bimolecular oxidative-addition reaction between RuCl4(g) and N2H4(g) producing Ru(NH2)2Cl4(g)
functional: ωB97X-D3(BJ)
remark: a ground state's spin is unsure
net charge on the Ru atom in reactant 1 by Hirshfeld partitioning: 0.51 e

gas-phase oxidative addition Ru(Me-amd)2(CO) + Si2H6 → Ru(Me-amd)2(SiH3)2(CO), Me-amd: N,N'-dimethylacetamidinate
functional: ωB97X-D3(BJ)
net charge on the Ru atom in reactant 1 by Hirshfeld partitioning: 0.47 e
length of the reacting Si–Si bond in the second reactant: 2.33 Å
Mayer bond order of the reacting Si–Si bond in the second reactant: 0.95
Hirshfeld charge q(Si) at the reaction centre of the second reactant: 0.2 e

the gas-phase oxidative addition Ru(cod)(CO)2 + CH4 → RuH(CH3)(cod)(CO)2, cod: 1,5-cyclooctadiene
functional: ωB97X-D3(BJ)
net charge on the Ru atom in reactant 1 by Hirshfeld partitioning: 0.24 e
separation between the C and H atoms of the second reactant's reacting bond: 1.10 Å
Mayer bond order of the reacting C-H bond in the second reactant: 1.00
charge on the carbon centre in the second reactant by Hirshfeld partitioning: -0.17 e